Calculated properties

a-SiO2 with a surface OH coverage of 4.1 per nm², reaction O-H* + Ru(EtCp)2 → O-Ru(EtCp)* + EtCpH (Ru(EtCp)2 = bis(ethylcyclopentadienyl)ruthenium) at a full inhibitor layer of butanoic acid (bound by nPrCOOH + OH* → C4H7O2* + H2O; 3.4 per nm²), less one molecule per cell,, at a gas pressure of 10 Pa, in a 1.45 nm² simulation cell | transition-state theory on r2SCAN+rVV10 (remark: not checked against measurements; one patch of a glass that a learned potential made; the separated products may be too high; the slab has a lower form; with estimated vibrations) | Arrhenius activation energy for desorption of the gaseous product at 250 °C 1.10 eV | base-10 logarithm of the Arrhenius A factor for release of the gaseous product from the surface, in s⁻¹, at 250 °C 17.7 | log10[k_des(product) (s⁻¹)] at 250 °C 7.1